DFT results

r2SCAN on HSE06 geometries run on aluminium nitride, complex formed by an aluminum vacancy defect and a silicon-on-aluminum substitution, charge +1, spin 3/2, about C1 symmetry, nucleus: N with 3 Al at 1.87 to 1.89 Å, with the most spin (remark: the ground state is unsure; in a test radical the isotropic part was over 25% off the all-electron value) finished: isotropic ¹⁴N hyperfine coupling a = 16.7 MHz, axial ¹⁴N hyperfine coupling b (A∥ = a + 2b) = 12.3 MHz
DD-PBE0 on HSE06 geometries run on boron nitride (F-43m), complex formed by a boron vacancy defect and a carbon-on-nitrogen substitution, charge 0, spin 1, about C3v symmetry, nucleus: N with 4 B at 1.56 to 1.58 Å, 2.46 Å from the atom with the most spin, mean of 6 alike finished: isotropic ¹⁴N hyperfine coupling a = 3.12 MHz, axial ¹⁴N hyperfine coupling b (A∥ = a + 2b) = 1.21 MHz, quadrupole coupling eQVzz/h of ¹⁴N = 0.19 MHz, net spin on the atom (in its Voronoi cell) = 0.037 electrons
HSE run on ordered Hf0.5Zr0.5O2 (Pc), complex formed by a tantalum-on-hafnium substitution and a nitrogen-on-oxygen substitution, polar orthorhombic phase, Hf and Zr in alternate (001) planes, charge -1, spin 1/2, on the O site with 2 Hf and 2 Zr at a mean 2.19 Å, about C1 symmetry, nucleus: N with 1 Ta at 2.03 Å, 2 Zr at 2.09 to 2.19 Å and 1 Hf at 2.21 Å, part of the defect, 2.03 Å from the atom with the most spin finished: isotropic ¹⁴N hyperfine coupling a = -2.30 MHz, axial ¹⁴N hyperfine coupling b (A∥ = a + 2b) = 1.08 MHz, quadrupole coupling eQVzz/h of ¹⁴N = 0.87 MHz, field-gradient asymmetry η = 0.66, net spin on the atom (in its Voronoi cell) = 0.018 electrons, net s spin on the atom (in its PAW sphere) = -0.001 electrons
PBEsol on HSE06 geometries run on sinoite (disilicon dinitride oxide), cobalt-on-silicon substitution, charge -1, spin 2, about C1 symmetry, nucleus: N with 2 Si at 1.68 Å and 1 Co at 1.88 Å, 1.88 Å from the atom with the most spin, mean of 2 alike finished: isotropic ¹⁴N hyperfine coupling a = 7.39 MHz, axial ¹⁴N hyperfine coupling b (A∥ = a + 2b) = -1.35 MHz, quadrupole coupling eQVzz/h of ¹⁴N = -1.11 MHz, net spin on the atom (in its Voronoi cell) = 0.224 electrons